{"formula": "wurtzite CoO(0001) with 5.7 bridging OH per nm² (a model of cobalt's native oxide) versus amorphous HfO2 with 6.7 OH per nm²", "case": "initial uptake of tetrakis(dimethylamido)hafnium after the inhibitor butanethiol (100 Pa; a layer with a one-molecule gap in each cell wherever it stays), precursor at 10 Pa", "xc": "transition-state theory on r²SCAN+rVV10 (no better than guessing on published processes)", "remark": "this method missed its lab check on sticking probabilities; first steps on ideal surfaces, not a film's selectivity; one patch of a glass that a learned potential made; this approach missed its lab check on selectivity; uptake on HfO2 is rough; uptake on oxidised Co may be too low", "log10 of the uptake rate on oxidised Co over that on HfO2 (150 °C)": -44.7, "log10 of the uptake rate on oxidised Co over that on HfO2 (250 °C)": -37.7}